Computed values

We ran SevenNet-l3i5 (machine-learned potential) on ZrTiV2N4 (space group Pmmm) and found that its bulk modulus B0 is 218 GPa.